DFT results

| compound | symmetry | functional | result |
|---|---|---|---|
| Li2RhSi2 | R-3m, No. 166 | DFT (r2SCAN) | Re ε_r at 633 nm wavelength 5.0; ε_2 at 633 nm 13 |
| CeEu3O6 | R-3, No. 148 | hybrid DFT (HSE06) | theoretical bandgap energy 0.00 eV |
| Mn2ZrGe4O12 | P4/nbm | r2SCAN+U | hole effective mass in the ab plane 14 m0; m_h* along c 11 m0 |
| NiPtZnIn | F-43m, No. 216 | DFT (r2SCAN) | minimum nickel–indium bond distance d_min 2.68 angstrom; minimum nickel–zinc bond distance d_min 2.68 angstrom; minimum platinum–zinc bond distance d_min 2.68 angstrom |
| HfNbZn2 | P4/mmm | DFT (r2SCAN) | V/N 16.8 A^3/atom |
| Nb3Fe | Pm-3n, No. 223 | DFT (r2SCAN) | V/N 16.6 A^3/atom |
| Rb2Hg3Te2 | C2/m, No. 12 | r2SCAN with spin–orbit coupling | spin-orbit-induced spin splitting in the valence band 0.00 meV; spin-splitting coefficient α_VB 0.00 eV Å; spin splitting of the conduction band 0.00 meV; linear spin-splitting coefficient of the conduction band 0.00 eV Å |
| Y6C2Te3S | C2/m, No. 12 | DFT (r2SCAN) | electronic density of states N(E_F) with SO coupling 0.34 per eV per atom |